Calculated properties

Formula  System  Functional  Remark  ¹⁷O QCC (C_Q) [MHz]
InGaZnO₄ with an amorphous structure  O atom (bonded to 1 In, 1 Ga and 2 Zn; 3.29 Å from the defect) at an O vacancy holding two H (charge +2; as one H on metal and a hydroxyl; the missing O was bonded to 2 Ga and 1 Zn; nearest metals Ga at 1.8 Å, Ga at 1.9 Å, Zn at 2.5 Å, Zn at 3.9 Å and Ga at 3.9 Å)  HSE06 on r²SCAN geometries  such values missed their lab check; a learned potential made the glass  3.94